DFT results

Compound & Symmetry & Case & Functional & Ionisation energy [eV] \\
\hline
AgHS & Aem2 & sheet, 4 layers & rev-vdW-DF2 & 5.25 \\
CrAsSe(0 0 1) surface & #198 & film thickness 12.1 Å & mBEEF & 5.30 \\
Cs$_2$Po$_5$(0 0 1) surface & #12 & film thickness 10.6 Å & HSEsol & 3.55 \\
Al$_2$In$_3$N$_2$P$_3$(1 0 0) surface & #44 & film thickness 3.8 Å & HSE12s & 5.54 \\
Sn$_2$ZrSe$_6$ & #162 & atomically thin sheet, N = 2 layers & r2SCAN+D3(BJ) & 6.37 \\
Ge$_9$C(1 0 0) surface & #44 & film thickness 7.7 Å & vdW-DF2 & 4.79 \\
cubic zinc dioxide(0 0 1) surface & - & film thickness 9.8 Å & WC & 5.20 \\
NiMnF$_6$(11$\bar{2}$0) surface & #148 & film thickness 9.9 Å & HISS & 9.79 \\
HgCd$_4$S$_3$Se$_2$(0 1 0) surface & #160 & film thickness 4.2 Å & DFT (PBEsol) & 5.76 \\
GaYF$_6$(0 0 1) surface & #225 & film thickness 4.1 Å & DFT (PBEsol) & 8.15 \\
LuYS$_3$(1 1 0) surface & #63 & film thickness 3.6 Å & r2SCAN+rVV10 & 5.69 \\
Cs$_2$S (caesium sulphide) & #62 & (0 1 0) surface plane, film thickness 13.2 Å & HSE03 & 3.03 \\
MnNaCs$_2$H$_6$(11$\bar{2}$0) surface & #164 & film thickness 12.4 Å & r2SCAN+rVV10 & 1.79 \\
Hf$_2$MgO$_5$(0 0 1) surface & #63 & film thickness 10.4 Å & HSE06@PBE & 6.65 \\
NiSe (nickel(II) selenide) & #176 & (0001) surface plane, film thickness 3.7 Å & DFT (PBEsol) & 5.12 \\
In2SSe2 & - & sheet & HISS & 7.10 \\